Simulation summary

formula  method  remark  result
Hf(NH₂)I₂(ads) → Hf(NH₂)I(ads) + I(ads) on HfN(100) with mixed Hf/N termination  rev-vdW-DF2  -  transition-state Hf–I bond length for the bond being broken 3.50 Å; abs(ν_imag) at the TS, rigid slab 25 1/cm; Bader charge on the adsorbate in the transition state (net) -0.70 e; E_ZPE(TS) − E_ZPE(IS) 0.00 eV
elementary step HfI₂* + H* → HfI* + HI* on HfSi(210) with Si termination (b < c < a setting)  rev-vdW-DF2  the saddle is only one stage's, and another may be higher; DFT didn't follow the whole path  transition-state Hf–I bond length for the bond being broken 3.51 Å; I-H bond length in the transition state (forming bond) 1.71 Å; abs(ν_imag) at the TS, rigid slab 28 1/cm; Bader charge on the adsorbate in the transition state (net) 0.17 e; E_ZPE(TS) − E_ZPE(IS) -0.04 eV